Relaxed structures from a DFT study of interstitial Si in B4C (Cm)

They can include metastable forms and reference structures, such as a clean host or a free molecule. Learned potentials proposed many of the starting structures, and made any amorphous part.

A periodic cell (B96C24Si, charge -2), relaxed in r2SCAN with forces of up to 0.41 eV/Å left:
121
Lattice="-4.8622 0 8.8409 -8.7521 -5.594 -0.0004 8.7521 -5.594 0.0004" pbc="T T T"
B 0.887 -9.738 0.487
B 0.844 -7.007 0.506
B -3.503 -6.919 0.523
B 5.242 -6.937 0.515
B -3.491 -4.224 0.52
B 0.852 -4.156 0.512
B 5.265 -4.222 0.513
B 0.901 -1.448 0.482
B -1.981 -9.282 1.338
B -1.997 -7.479 1.338
B -6.346 -6.506 1.305
B 2.355 -6.477 1.335
B -6.346 -4.687 1.293
B 2.353 -4.678 1.341
B -2.008 -3.683 1.331
B -1.998 -1.891 1.332
B -0.544 -10.268 1.363
B -4.933 -7.486 1.404
B 3.788 -7.463 1.412
B -0.593 -6.482 1.42
B -0.596 -4.663 1.419
B -4.947 -3.685 1.396
B 3.806 -3.701 1.411
B -0.546 -0.925 1.363
B 0.987 -9.748 2.209
B -3.465 -4.203 2.248
B 0.979 -1.463 2.229
B -3.44 -6.964 2.263
B 0.917 -7.002 2.262
B 5.305 -6.956 2.256
B 5.325 -4.214 2.26
B 0.904 -4.131 2.287
B -8.621 -5.592 2.675
B -6.885 -5.598 2.717
B -2.587 -2.811 2.748
B -2.559 -8.378 2.782
B 1.793 -5.575 2.78
B -4.349 -8.392 2.878
B 0.001 -5.569 2.885
B -4.376 -2.783 2.872
C 1.037 -8.393 3.088
C -3.326 -5.585 3.087
C 5.411 -5.582 3.078
C 0.999 -2.793 3.143
B -0.302 -8.422 3.611
B -4.661 -5.571 3.58
B 4.086 -5.585 3.574
C -1.752 -2.85 4.025
B -0.253 -2.543 4.011
C -1.648 -8.352 4.095
C -6.004 -5.584 4.076
C 2.749 -5.593 4.073
C -5.065 -8.399 4.367
B 1.923 -8.369 4.416
Si -9.301 -5.663 4.37
B -2.449 -5.584 4.411
C -0.712 -5.574 4.379
C -5.093 -2.784 4.381
B 1.997 -2.821 4.373
B 6.237 -5.593 4.458
B -5.903 -6.966 4.943
B -1.556 -6.996 4.935
B 2.816 -6.941 4.94
B -5.971 -4.213 4.945
B 2.847 -4.244 4.938
B -1.605 -4.147 4.908
B -1.916 -1.582 4.927
B -1.632 -9.682 5.015
C -8.956 -7.254 5.254
B -0.058 -4.67 5.737
B -4.415 -9.299 5.76
B -4.375 -7.517 5.753
B -2.99 -6.495 5.849
B -0.055 -6.463 5.753
B -3.023 -4.681 5.847
B -4.456 -3.694 5.752
B 1.419 -3.735 5.842
B -4.448 -1.891 5.785
B -3.037 -10.256 5.889
B -7.274 -7.53 5.902
B 1.382 -7.426 5.852
B -8.815 -4.5 5.881
B -7.399 -3.594 5.901
B -3.048 -0.91 5.934
B -8.369 -6.115 6.197
B -10.065 -7.068 6.589
B -1.566 -9.705 6.739
B -5.738 -6.969 6.683
B -1.483 -6.984 6.684
B 2.885 -6.956 6.69
B -5.882 -4.227 6.688
B -1.501 -4.157 6.676
B 2.906 -4.225 6.681
B -4.945 -8.397 7.193
B -0.618 -5.566 7.196
B -5.002 -2.802 7.204
B -6.729 -8.404 7.327
B -2.421 -5.576 7.32
B -11.207 -5.531 7.338
B -6.779 -2.769 7.335
B -9.474 -5.545 7.356
C -1.362 -8.32 7.532
C -5.815 -5.615 7.483
C 3.035 -5.588 7.503
C -1.317 -2.779 7.502
B -7.333 -5.764 7.555
B -2.678 -2.771 7.935
B -2.7 -8.397 7.976
B 1.688 -5.588 7.973
C -4.029 -8.375 8.493
C 0.348 -5.576 8.479
C -4.013 -2.805 8.459
C -8.441 -5.555 8.567
B -9.214 -8.382 8.829
C -7.482 -8.372 8.813
B -0.483 -8.37 8.833
C -11.882 -5.576 8.791
B -4.962 -5.578 8.815
C -3.168 -5.581 8.802
C -7.513 -2.784 8.809
B -4.843 -0.001 8.804

A periodic cell (B96C24Si, charge -1, net moment 1 μB), relaxed in r2SCAN with forces of up to 0.42 eV/Å left:
121
Lattice="-4.8622 0 8.8409 -8.7521 -5.594 -0.0004 8.7521 -5.594 0.0004" pbc="T T T"
B 0.903 -9.748 0.475
B 0.845 -7.004 0.517
B -3.497 -6.929 0.52
B 5.243 -6.94 0.512
B -3.482 -4.228 0.505
B 0.847 -4.152 0.523
B 5.266 -4.224 0.511
B 0.9 -1.456 0.48
B -0.537 -10.269 1.349
B -1.977 -9.285 1.336
B -1.993 -7.479 1.343
B -6.342 -6.516 1.306
B 2.36 -6.472 1.339
B -6.336 -4.7 1.285
B 2.354 -4.67 1.348
B -2.005 -3.687 1.327
B -1.998 -1.895 1.328
B -4.928 -7.487 1.405
B 3.787 -7.469 1.408
B -0.592 -6.48 1.426
B -0.596 -4.662 1.427
B -4.943 -3.698 1.384
B 3.808 -3.697 1.412
B -0.545 -0.927 1.357
B 0.999 -9.751 2.196
B -3.465 -4.213 2.237
B 0.976 -1.463 2.232
B -3.436 -6.965 2.264
B 0.922 -6.995 2.265
B 5.302 -6.964 2.25
B 5.324 -4.214 2.256
B 0.901 -4.123 2.3
B -8.615 -5.59 2.66
B -6.88 -5.602 2.717
B -2.595 -2.821 2.739
B -2.554 -8.382 2.783
B 1.792 -5.566 2.787
B -4.346 -8.39 2.883
B 0.002 -5.565 2.892
B -4.381 -2.792 2.864
C 1.048 -8.398 3.073
C -3.319 -5.588 3.085
C 5.386 -5.586 3.067
C 0.986 -2.778 3.164
B -0.293 -8.391 3.57
B -4.654 -5.566 3.575
B 4.059 -5.583 3.56
C -1.779 -2.867 4.026
B -0.278 -2.571 4.034
C -1.629 -8.363 4.095
C -5.997 -5.582 4.075
C 2.735 -5.581 4.088
Si -9.34 -5.632 4.331
B -6.769 -8.389 4.397
C -5.063 -8.392 4.376
B 1.916 -8.374 4.411
B -2.446 -5.591 4.41
C -0.709 -5.572 4.383
C -5.099 -2.785 4.375
B 6.18 -5.58 4.455
B -5.875 -6.955 4.95
B -1.547 -6.997 4.937
B 2.799 -6.942 4.936
B -5.968 -4.213 4.939
B -1.613 -4.154 4.915
B 2.832 -4.227 4.947
B -1.929 -1.583 4.902
B -1.637 -9.685 5.014
C -9.063 -7.218 5.245
B -0.06 -4.655 5.746
B -4.454 -3.694 5.748
B -4.419 -9.294 5.769
B -4.354 -7.519 5.754
B 1.372 -7.436 5.849
B -2.98 -6.499 5.849
B -0.051 -6.456 5.755
B -3.027 -4.689 5.85
B -4.468 -1.893 5.77
B -3.053 -10.268 5.879
B -8.82 -4.516 5.905
B 1.414 -3.696 5.862
B -7.394 -3.611 5.898
B -3.094 -0.882 5.896
B -7.197 -7.48 5.964
B -8.371 -6.183 6.162
B -1.383 -1.458 6.61
B -1.549 -9.71 6.742
B -5.691 -6.963 6.699
B -1.476 -6.984 6.684
B 2.876 -6.959 6.686
B -5.878 -4.223 6.685
B -1.508 -4.157 6.68
B 2.907 -4.217 6.69
B -4.921 -8.398 7.203
B -0.615 -5.562 7.2
B -5.002 -2.8 7.2
B -11.188 -5.57 7.32
B -2.422 -5.578 7.324
B -9.446 -5.519 7.337
B -6.779 -2.772 7.332
B -6.705 -8.398 7.352
C -1.36 -8.327 7.528
C -5.788 -5.607 7.487
C 3.032 -5.59 7.496
C -1.334 -2.775 7.504
B -7.285 -5.78 7.57
B -2.687 -8.351 8.01
B 1.689 -5.591 7.978
B -2.686 -2.806 7.96
C -4.017 -8.373 8.504
C -8.423 -5.569 8.542
C 0.348 -5.577 8.482
C -4.025 -2.811 8.462
B -9.214 -8.381 8.827
C -7.475 -8.372 8.82
B -0.478 -8.374 8.828
C -11.869 -5.605 8.783
B -4.95 -5.573 8.826
C -3.166 -5.578 8.81
C -7.509 -2.786 8.805
B -4.839 -0.008 8.793

A periodic cell (B96C24Si, charge +1, net moment 1 μB), relaxed in r2SCAN with forces of up to 0.53 eV/Å left:
121
Lattice="-4.8622 0 8.8409 -8.7521 -5.594 -0.0004 8.7521 -5.594 0.0004" pbc="T T T"
B 4.398 -2.812 -0.001
B 0.894 -9.74 0.474
B -3.484 -6.954 0.51
B 0.845 -7.019 0.5
B 5.26 -6.942 0.515
B -3.48 -4.231 0.507
B 0.844 -4.168 0.501
B 5.263 -4.244 0.516
B 0.897 -1.449 0.474
B -1.982 -9.296 1.337
B -1.997 -7.492 1.336
B -6.33 -6.506 1.286
B 2.365 -6.492 1.323
B -6.33 -4.685 1.284
B 2.365 -4.696 1.323
B -1.994 -3.698 1.337
B -1.981 -1.896 1.331
B -0.541 -10.269 1.368
B -4.928 -7.494 1.397
B 3.806 -7.466 1.416
B -0.593 -6.499 1.413
B -0.593 -4.688 1.412
B -4.928 -3.692 1.4
B 3.808 -3.719 1.419
B -0.54 -0.919 1.369
B 1 -9.747 2.197
B 0.924 -7.014 2.248
B 0.922 -4.175 2.25
B 1.002 -1.442 2.197
B -3.442 -6.971 2.258
B 5.329 -6.962 2.265
B -3.437 -4.219 2.256
B 5.327 -4.225 2.265
B -8.591 -5.595 2.682
B -6.862 -5.594 2.706
B -2.569 -8.387 2.78
B 1.801 -5.594 2.766
B -2.566 -2.798 2.777
B -4.362 -8.398 2.879
B 0.006 -5.596 2.886
B -4.363 -2.792 2.878
C 1.047 -8.4 3.071
C -3.33 -5.594 3.085
C 5.453 -5.597 3.096
C 1.048 -2.79 3.072
B -0.306 -8.365 3.537
B 4.099 -5.594 3.533
B -0.305 -2.822 3.539
B -4.666 -5.595 3.588
C 2.763 -5.594 4.042
C -1.64 -8.359 4.083
C -6.018 -5.595 4.081
C -1.64 -2.827 4.083
C -5.095 -8.399 4.364
B 1.93 -8.355 4.389
Si -9.257 -5.592 4.384
B -2.454 -5.595 4.404
C -0.716 -5.593 4.382
C -5.096 -2.788 4.363
B 1.931 -2.837 4.388
B 6.234 -5.597 4.471
B -5.964 -6.98 4.931
B -1.573 -7.01 4.934
B 2.82 -6.929 4.912
B 2.824 -4.261 4.912
B -5.962 -4.211 4.93
B -1.574 -4.178 4.934
B -1.663 -9.665 5.007
B -1.661 -1.519 5.006
B -4.463 -9.297 5.739
B -4.439 -7.506 5.735
B -4.439 -3.686 5.736
B -4.463 -1.895 5.737
B 1.385 -7.393 5.831
B -3.022 -6.503 5.839
B -0.068 -6.479 5.755
B -3.022 -4.685 5.837
B -0.067 -4.711 5.753
B 1.389 -3.797 5.832
B -3.079 -10.266 5.862
B -7.35 -7.667 5.88
B -8.875 -6.926 5.906
B -8.88 -4.263 5.905
B -7.35 -3.524 5.883
B -3.079 -0.921 5.864
C -8.216 -5.592 6.314
B -5.845 -6.982 6.677
B -1.503 -7.002 6.684
B 2.894 -6.944 6.677
B -5.842 -4.209 6.676
B -1.503 -4.185 6.685
B 2.895 -4.246 6.676
B -1.651 -9.702 6.753
B -1.649 -1.482 6.752
B -4.988 -8.4 7.188
B -0.626 -5.593 7.21
B -4.988 -2.789 7.187
B -6.757 -8.436 7.336
B -11.222 -5.595 7.331
B -2.434 -5.595 7.315
B -6.755 -2.755 7.338
B -9.504 -5.59 7.381
B -7.235 -5.594 7.548
C -5.76 -5.595 7.48
C 3.042 -5.595 7.497
C -1.366 -2.848 7.549
C -1.365 -8.339 7.551
B -2.709 -8.338 8.008
B 1.692 -5.592 7.971
B -2.71 -2.85 8.002
C -4.053 -8.379 8.472
C -8.428 -5.592 8.536
C 0.35 -5.592 8.48
C -4.053 -2.808 8.471
C -7.494 -8.398 8.81
C -11.881 -5.594 8.791
B -4.931 -5.595 8.806
C -3.163 -5.591 8.797
B -9.216 -2.783 8.84
C -7.492 -2.787 8.81
B -4.846 -0.002 8.802

A periodic cell (B96C24Si, charge -4), relaxed in r2SCAN with forces of up to 0.35 eV/Å left:
121
Lattice="-4.8622 0 8.8409 -8.7521 -5.594 -0.0004 8.7521 -5.594 0.0004" pbc="T T T"
B 4.377 -8.38 0.001
B 0.889 -9.722 0.498
B 0.85 -7.012 0.511
B -3.5 -6.935 0.528
B 5.242 -6.945 0.518
B -3.492 -4.244 0.526
B 5.253 -4.218 0.513
B 0.889 -4.126 0.476
B 0.889 -1.456 0.475
B -1.985 -9.279 1.335
B -1.994 -7.488 1.336
B -6.355 -6.504 1.32
B -6.352 -4.678 1.319
B 2.354 -4.689 1.34
B -1.996 -3.689 1.326
B -1.99 -1.897 1.323
B -0.547 -0.919 1.347
B -0.547 -10.255 1.355
B -4.941 -7.49 1.41
B 3.794 -7.468 1.424
B -0.592 -6.487 1.415
B 2.344 -6.498 1.352
B -0.576 -4.66 1.401
B -4.939 -3.688 1.414
B 3.797 -3.707 1.416
B 0.977 -9.723 2.232
B 0.972 -1.46 2.223
B -3.438 -6.975 2.261
B 0.885 -7.043 2.293
B 5.322 -6.96 2.259
B -3.445 -4.205 2.255
B 5.326 -4.214 2.257
B 0.903 -4.137 2.274
B -8.642 -5.591 2.65
B -6.904 -5.595 2.723
B -2.537 -8.375 2.781
B 1.784 -5.591 2.777
B -2.554 -2.811 2.757
B -4.34 -8.399 2.877
B -0.004 -5.583 2.878
B -4.346 -2.784 2.88
C 0.991 -8.401 3.14
C -3.326 -5.589 3.094
C 5.43 -5.589 3.083
C 0.999 -2.795 3.135
B -4.666 -5.583 3.574
B 4.106 -5.583 3.581
B -0.22 -8.779 4.029
B -0.235 -2.489 4.009
C -1.691 -8.379 4.096
C -6.009 -5.59 4.074
C 2.764 -5.591 4.06
C -1.718 -2.831 4.051
Si -9.33 -5.597 4.334
C -5.057 -8.408 4.373
B 1.978 -8.348 4.376
B -2.448 -5.596 4.423
C -0.721 -5.591 4.372
C -5.064 -2.782 4.376
B 2.003 -2.843 4.359
B 6.267 -5.582 4.459
B -5.916 -6.981 4.932
B -1.566 -7.034 4.924
B 2.855 -6.936 4.93
B 2.848 -4.256 4.94
B -5.95 -4.206 4.938
B -1.593 -4.153 4.919
B -1.839 -9.67 5.013
B -1.898 -1.56 4.965
C -8.846 -7.156 5.27
B -8.825 -4.236 5.527
B -0.054 -6.474 5.735
B -0.07 -4.684 5.733
B -4.438 -9.338 5.803
B -7.341 -7.569 5.832
B -4.405 -7.528 5.756
B 1.419 -7.399 5.829
B 1.41 -3.763 5.826
B -4.453 -3.717 5.772
B -4.433 -1.938 5.783
B -2.995 -6.505 5.859
B -3.013 -4.689 5.862
B -7.357 -3.555 5.864
B -3.094 -10.348 5.977
B -8.366 -5.819 6.146
B -3.008 -1.111 6.164
B -9.948 -7.09 6.59
B -1.473 -9.74 6.697
B -5.809 -6.964 6.677
B -1.481 -6.999 6.686
B 2.901 -6.956 6.686
B -5.874 -4.227 6.691
B 2.873 -4.229 6.687
B -1.498 -4.145 6.696
B -4.996 -8.39 7.202
B -0.616 -5.574 7.191
B -5.02 -2.812 7.229
B -6.786 -8.399 7.312
B -2.412 -5.577 7.327
B -6.783 -2.769 7.322
B -11.19 -5.579 7.402
B -9.522 -5.616 7.411
C -1.347 -8.35 7.535
B -7.352 -5.673 7.502
C -5.813 -5.607 7.484
C 3.037 -5.591 7.508
C -1.327 -2.78 7.5
B -2.777 -2.352 7.617
B -2.706 -8.428 7.914
B 1.691 -5.597 7.981
C -3.988 -2.782 8.433
C -4.03 -8.371 8.472
C 0.348 -5.584 8.481
C -8.437 -5.579 8.578
B -4.836 -11.177 8.81
C -7.516 -8.377 8.807
C -11.879 -5.563 8.83
B -4.946 -5.577 8.81
C -3.158 -5.583 8.806
C -7.515 -2.792 8.806
B -0.512 -2.796 8.826

A periodic cell (B96C24Si, charge -3, net moment 1 μB), relaxed in r2SCAN with forces of up to 0.38 eV/Å left:
121
Lattice="-4.8622 0 8.8409 -8.7521 -5.594 -0.0004 8.7521 -5.594 0.0004" pbc="T T T"
B 0.889 -9.733 0.491
B 0.847 -7.005 0.508
B -3.503 -6.926 0.523
B 5.24 -6.938 0.515
B -3.493 -4.23 0.519
B 5.261 -4.216 0.512
B 0.87 -4.138 0.496
B 0.891 -1.453 0.479
B -1.98 -9.278 1.338
B -1.993 -7.48 1.339
B -6.351 -6.508 1.31
B 2.351 -6.483 1.339
B -6.347 -4.686 1.301
B 2.356 -4.68 1.336
B -2.003 -3.685 1.327
B -1.997 -1.892 1.326
B -0.544 -10.26 1.361
B -4.936 -7.487 1.407
B 3.789 -7.464 1.418
B -0.591 -6.482 1.42
B -0.585 -4.66 1.413
B -4.945 -3.687 1.402
B 3.802 -3.701 1.412
B -0.548 -0.92 1.361
B 0.988 -9.738 2.215
B -3.459 -4.203 2.248
B 0.976 -1.461 2.228
B -3.438 -6.968 2.262
B 0.908 -7.015 2.269
B 5.311 -6.957 2.257
B 5.326 -4.213 2.26
B 0.909 -4.135 2.28
B -8.626 -5.584 2.67
B -6.889 -5.598 2.719
B -2.576 -2.811 2.748
B -2.547 -8.377 2.784
B 1.792 -5.581 2.776
B -4.343 -8.393 2.878
B 0.002 -5.576 2.881
B -4.366 -2.783 2.876
C 1.026 -8.39 3.097
C -3.326 -5.585 3.088
C 5.417 -5.585 3.084
C 1.004 -2.796 3.137
B -4.661 -5.574 3.578
B 4.092 -5.58 3.579
B -0.26 -8.58 3.784
C -1.739 -2.846 4.028
B -0.243 -2.536 4.004
C -1.666 -8.367 4.104
C -6.004 -5.586 4.076
C 2.753 -5.591 4.07
C -5.06 -8.402 4.368
B 1.937 -8.364 4.401
Si -9.312 -5.635 4.36
B -2.449 -5.588 4.415
C -0.715 -5.581 4.374
C -5.081 -2.781 4.383
B 2.002 -2.826 4.367
B 6.244 -5.592 4.467
B -5.9 -6.971 4.94
B -1.558 -7.009 4.932
B 2.825 -6.942 4.936
B -5.968 -4.209 4.942
B 2.844 -4.247 4.941
B -1.601 -4.148 4.909
B -1.894 -1.577 4.938
B -1.7 -9.688 5.021
C -8.927 -7.228 5.236
B -0.055 -6.462 5.744
B -0.064 -4.669 5.734
B -4.422 -9.318 5.777
B -4.376 -7.526 5.753
B 1.39 -7.417 5.841
B -8.822 -4.457 5.833
B -4.462 -3.705 5.765
B 1.415 -3.736 5.838
B -4.441 -1.915 5.792
B -3.065 -10.301 5.925
B -7.285 -7.525 5.887
B -2.988 -6.498 5.853
B -3.021 -4.683 5.854
B -7.401 -3.581 5.884
B -3.027 -0.994 6.018
B -8.35 -6.069 6.172
B -10.017 -7.083 6.584
B -1.554 -9.712 6.734
B -5.743 -6.968 6.681
B -1.482 -6.982 6.684
B 2.888 -6.958 6.689
B -5.886 -4.226 6.69
B 2.893 -4.225 6.684
B -1.501 -4.143 6.682
B -4.957 -8.397 7.197
B -0.618 -5.562 7.193
B -5.022 -2.806 7.222
B -6.744 -8.4 7.324
B -2.417 -5.568 7.321
B -6.788 -2.771 7.327
B -9.48 -5.566 7.358
B -11.2 -5.548 7.361
C -1.361 -8.322 7.535
B -7.334 -5.754 7.542
C -5.813 -5.615 7.484
C 3.032 -5.589 7.505
C -1.319 -2.776 7.499
B -2.749 -2.535 7.735
B -2.703 -8.396 7.964
B 1.687 -5.589 7.976
C -4.03 -8.373 8.489
C 0.346 -5.576 8.48
C -4.013 -2.799 8.452
C -8.44 -5.561 8.563
B -4.843 -11.186 8.808
C -7.494 -8.372 8.812
B -0.486 -8.372 8.837
C -11.882 -5.576 8.804
B -4.953 -5.574 8.815
C -3.162 -5.575 8.801
C -7.518 -2.787 8.806
B -0.489 -2.79 8.826

A periodic cell (B96C24Si, charge -2), relaxed in r2SCAN with forces of up to 0.29 eV/Å left:
121
Lattice="-4.8622 0 8.8409 -8.7521 -5.594 -0.0004 8.7521 -5.594 0.0004" pbc="T T T"
B 4.393 -8.378 0.001
B 4.394 -2.814 0.002
B 0.909 -9.734 0.475
B 0.827 -7.02 0.512
B -3.488 -6.944 0.512
B 5.261 -6.947 0.517
B -3.486 -4.25 0.505
B 0.825 -4.167 0.513
B 5.264 -4.242 0.517
B 0.913 -1.455 0.475
B -0.528 -10.267 1.348
B -1.972 -9.292 1.327
B -1.993 -7.498 1.326
B -6.329 -6.513 1.301
B 2.334 -6.501 1.35
B -6.328 -4.682 1.296
B 2.334 -4.691 1.347
B -1.995 -3.698 1.328
B -1.973 -1.9 1.323
B -0.527 -0.923 1.35
B -4.923 -7.502 1.407
B 3.803 -7.468 1.424
B -0.606 -6.501 1.419
B -0.606 -4.686 1.417
B -4.923 -3.69 1.405
B 3.804 -3.722 1.427
B 0.996 -9.731 2.216
B 0.996 -1.457 2.217
B -3.432 -6.978 2.253
B 0.873 -7.048 2.29
B 5.341 -6.965 2.262
B -3.436 -4.212 2.252
B 5.342 -4.225 2.261
B 0.871 -4.141 2.291
B -8.611 -5.595 2.658
B -6.876 -5.594 2.707
B -2.534 -8.378 2.77
B 1.768 -5.594 2.776
B -2.535 -2.81 2.769
B -4.336 -8.406 2.877
B -0.018 -5.595 2.888
B -4.334 -2.786 2.877
C 0.994 -8.413 3.134
C -3.327 -5.595 3.086
C 5.457 -5.595 3.088
C 0.99 -2.775 3.138
B 4.107 -5.594 3.518
B -4.666 -5.593 3.574
B -0.23 -8.727 4.023
C 2.776 -5.593 4.026
B -0.236 -2.473 4.014
C -1.688 -8.35 4.084
C -6.011 -5.594 4.075
C -1.685 -2.84 4.085
C -5.062 -8.415 4.366
B 1.993 -8.328 4.356
Si -9.252 -5.58 4.379
B -2.459 -5.595 4.417
C -0.73 -5.594 4.379
B 1.989 -2.862 4.359
C -5.058 -2.771 4.365
B 6.248 -5.593 4.478
B -5.955 -6.994 4.924
B -1.581 -7.022 4.929
B 2.857 -6.915 4.913
B 2.854 -4.274 4.914
B -5.952 -4.196 4.924
B -1.584 -4.169 4.931
B -1.759 -9.62 4.999
B -1.73 -1.559 4.997
B -8.873 -4.149 5.641
B -4.441 -7.509 5.747
B -8.865 -7.011 5.666
B -0.068 -6.481 5.739
B -0.069 -4.711 5.738
B -4.438 -3.683 5.748
B -4.453 -9.313 5.758
B -7.352 -7.702 5.83
B 1.423 -7.362 5.815
B 1.42 -3.823 5.818
B -7.35 -3.482 5.829
B -4.446 -1.88 5.753
B -3.088 -10.298 5.9
B -3.021 -6.502 5.856
B -3.021 -4.687 5.853
B -3.081 -0.894 5.896
C -8.322 -5.575 6.151
B -1.578 -9.678 6.707
B -5.863 -6.979 6.664
B -1.501 -6.999 6.689
B 2.899 -6.935 6.672
B 2.895 -4.253 6.673
B -5.858 -4.208 6.663
B -1.503 -4.19 6.689
B -1.583 -1.506 6.714
B -5.005 -8.398 7.19
B -0.624 -5.594 7.201
B -5.002 -2.789 7.189
B -6.774 -8.438 7.313
B -11.131 -5.595 7.324
B -9.42 -5.599 7.316
B -2.435 -5.595 7.326
B -6.771 -2.751 7.312
B -7.349 -5.592 7.445
C -5.826 -5.593 7.457
C 3.056 -5.595 7.507
C -1.371 -8.323 7.564
C -1.367 -2.865 7.562
B -2.72 -8.356 7.961
B 1.704 -5.595 7.974
B -2.716 -2.826 7.962
C -4.055 -8.373 8.467
C -8.43 -5.604 8.538
C 0.358 -5.594 8.474
C -4.055 -2.813 8.467
C -7.501 -8.399 8.803
B -13.562 -5.595 8.795
C -11.839 -5.593 8.787
B -4.981 -5.595 8.805
C -3.183 -5.593 8.808
C -7.502 -2.79 8.799

A periodic cell (B96C24Si, charge +1, net moment 1 μB), relaxed in r2SCAN with forces of up to 0.24 eV/Å left:
121
Lattice="-4.8622 0 8.8409 -8.7521 -5.594 -0.0004 8.7521 -5.594 0.0004" pbc="T T T"
B -0.002 -5.577 0.005
B 0.908 -9.745 0.45
B -3.494 -6.954 0.533
B 0.859 -7.015 0.528
B 5.246 -6.934 0.514
B -3.503 -4.202 0.512
B 5.258 -4.233 0.512
B 0.863 -4.144 0.535
B 0.907 -1.46 0.466
B -0.532 -10.266 1.319
B -1.976 -9.294 1.324
B -1.986 -7.488 1.341
B -6.335 -6.52 1.3
B 2.367 -6.477 1.347
B -6.331 -4.699 1.269
B -2.003 -3.692 1.323
B -1.992 -1.897 1.322
B -0.541 -0.929 1.332
B -4.927 -7.489 1.414
B 3.792 -7.463 1.417
B -0.58 -6.484 1.43
B -0.585 -4.668 1.429
B 2.362 -4.67 1.358
B -4.952 -3.691 1.389
B 3.808 -3.699 1.422
B 1.006 -9.745 2.173
B -3.468 -4.223 2.236
B 0.979 -1.465 2.214
B -3.428 -6.971 2.27
B 0.928 -7 2.272
B 5.31 -6.967 2.254
B 5.329 -4.218 2.256
B 0.901 -4.126 2.302
B -8.6 -5.589 2.616
B -6.875 -5.597 2.701
B -2.604 -2.832 2.729
B -2.546 -8.392 2.78
B 1.792 -5.57 2.793
B -4.34 -8.391 2.889
B 0.002 -5.572 2.899
B -4.382 -2.797 2.866
C 1.061 -8.406 3.067
C -3.318 -5.592 3.08
C 5.399 -5.589 3.077
C 0.965 -2.776 3.153
B 4.054 -5.591 3.538
B -0.281 -8.37 3.553
B -4.658 -5.573 3.562
C -1.797 -2.896 4.018
B -0.306 -2.608 4.008
C -1.617 -8.378 4.091
C -6.002 -5.58 4.062
C 2.739 -5.583 4.085
Si -9.34 -5.594 4.289
B -6.78 -8.389 4.376
C -5.071 -8.384 4.375
B 1.923 -8.382 4.405
B -2.458 -5.604 4.409
C -0.72 -5.587 4.383
C -5.098 -2.794 4.372
B 6.162 -5.562 4.469
B -1.561 -7.01 4.942
B -5.907 -6.945 4.923
B 2.799 -6.946 4.928
B -5.961 -4.221 4.936
B -1.61 -4.179 4.918
B 2.819 -4.228 4.937
B -1.94 -1.633 4.886
B -1.649 -9.676 5.02
C -9.068 -7.225 5.244
B -0.067 -4.671 5.74
B -4.447 -3.699 5.75
B -4.448 -9.278 5.773
B -4.407 -7.49 5.752
B 1.369 -7.446 5.843
B -0.059 -6.47 5.755
B -4.466 -1.902 5.761
B -3.062 -10.258 5.894
B -7.261 -7.519 5.895
B -3.004 -6.494 5.857
B -3.028 -4.691 5.855
B -8.807 -4.511 5.926
B 1.394 -3.71 5.853
B -7.371 -3.624 5.894
B -3.1 -0.862 5.885
B -8.416 -6.187 6.07
B -1.398 -1.461 6.633
B -1.488 -6.986 6.688
B 2.88 -6.956 6.679
B -5.796 -6.944 6.703
B -5.872 -4.204 6.69
B -1.507 -4.164 6.68
B 2.888 -4.215 6.685
B -1.521 -9.695 6.754
B -4.977 -8.383 7.206
B -0.614 -5.567 7.201
B -4.993 -2.793 7.199
B -6.757 -8.398 7.342
B -11.149 -5.584 7.32
B -2.417 -5.577 7.331
B -9.392 -5.49 7.309
B -6.776 -2.764 7.33
C -1.373 -8.328 7.54
C -5.731 -5.581 7.52
C 3.028 -5.588 7.483
C -1.335 -2.776 7.504
B -2.709 -8.317 8.011
B -7.061 -5.577 8.035
B 1.688 -5.591 7.978
B -2.685 -2.828 7.975
C -4.045 -8.363 8.485
C -8.408 -5.579 8.543
C 0.346 -5.579 8.48
C -4.025 -2.817 8.463
B -9.221 -8.389 8.833
C -7.494 -8.384 8.814
B -0.486 -8.36 8.832
C -11.851 -5.621 8.773
C -3.139 -5.58 8.824
C -7.511 -2.775 8.801
B -4.83 -0.01 8.769
